Computed values

| Crystal | Space group | System | Method | Specific surface energy [J m-2] |
|---|---|---|---|---|
| ZnAu4Sr | P-6m2 | (11-21) slab | DFT-r2SCAN | 0.77 |